1. free-standing (110) slab of polar orthorhombic (Pca21) HfO₂ with 8 cation layers, polar axis c, with 1 × (O added as a peroxide) on each face per 36 Å² cell: r²SCAN+rVV10 (remark: not checked against measurements) cation interlayer relaxation Δd_1,2 vs. bulk (counted from the higher-E_vac surface) -0.7 %, cation interlayer relaxation Δd_2,3 vs. bulk (counted from the higher-E_vac surface) -0.2 %, cation interlayer relaxation Δd_3,4 vs. bulk (counted from the higher-E_vac surface) 1.7 %, cation interlayer relaxation Δd_4,5 vs. bulk (counted from the higher-E_vac surface) -0.2 %, cation interlayer relaxation Δd_5,6 vs. bulk (counted from the higher-E_vac surface) -1.3 %, cation interlayer relaxation Δd_6,7 vs. bulk (counted from the higher-E_vac surface) 4.7 %
2. a free-standing (101) film of 12 cation layers cut from non-polar orthorhombic (Pbcn) Hf0.5Zr0.5O2, indexed on a 4.9 × 5.7 × 5.2 Å cell, Hf and Zr in alternate planes, bare: r²SCAN+rVV10 (remark: this method missed its lab check) cation interlayer relaxation Δd_1,2 vs. bulk (counted from the higher-E_vac surface) -51.6 %, cation interlayer relaxation Δd_2,3 vs. bulk (counted from the higher-E_vac surface) 22.6 %, cation interlayer relaxation Δd_3,4 vs. bulk (counted from the higher-E_vac surface) -5.7 %, cation interlayer relaxation Δd_4,5 vs. bulk (counted from the higher-E_vac surface) 3.8 %, cation interlayer relaxation Δd_5,6 vs. bulk (counted from the higher-E_vac surface) -3.3 %, cation interlayer relaxation Δd_6,7 vs. bulk (counted from the higher-E_vac surface) 2.8 %
3. unsupported (110) slab of rutile TiO₂ (space group P42/mnm) containing 4 cation layers, 2×1 cell, with 1 H2O taken up on each face per 38 Å² cell: r²SCAN+rVV10 (remark: not checked against measurements) percentage change from bulk in the separation of cation layers 1 and 2 (labelled from the surface inwards, mean of upper and lower faces) 0.2 %, percentage change from bulk in the separation of cation layers 2 and 3 (labelled from the surface inwards, mean of upper and lower faces) 2.8 %
4. free-standing (011) slab of polar orthorhombic (Pca21) ZrO₂ with 8 cation layers, polar axis c, with 1 × (O replaced by NH) on each face per 38 Å² cell, faces named by its polarization as cut: r²SCAN+rVV10 (remark: not checked against measurements; the film left that phase as it relaxed, and what it became depends on the search) expansion (+) or contraction (−) of the 1–2 cation layer spacing relative to bulk (numbering starts at the face the polarization points toward) -34.6 %, expansion (+) or contraction (−) of the 2–3 cation layer spacing relative to bulk (numbering starts at the face the polarization points toward) 38.8 %, expansion (+) or contraction (−) of the 3–4 cation layer spacing relative to bulk (numbering starts at the face the polarization points toward) -28.2 %, expansion (+) or contraction (−) of the 4–5 cation layer spacing relative to bulk (numbering starts at the face the polarization points toward) 34.1 %, expansion (+) or contraction (−) of the 5–6 cation layer spacing relative to bulk (numbering starts at the face the polarization points toward) -28.2 %, expansion (+) or contraction (−) of the 6–7 cation layer spacing relative to bulk (numbering starts at the face the polarization points toward) 38.8 %